| formula | system | functional | remark | infrared intensity (per cell, field normal to the surface) [km/mol] |
|---|---|---|---|---|
| amorphous SiO2 slab bearing 4.1 OH per square nanometer of surface | band of the antisymmetric Si-O stretch of O bonded to two Si (the higher in wavenumber of 2 such; one mode per cell) at the reacting site after the step O-H* + O-Si(nPr)Cl2* → (O)2Si(nPr)Cl* + HCl (earlier: Si(nPr)Cl3 binds at O-H and loses Cl as HCl), 1.5 nm² cell | r2SCAN+rVV10 | not checked against measurements; one small patch, and a learned potential made the glass; the product may have lower forms | 330 |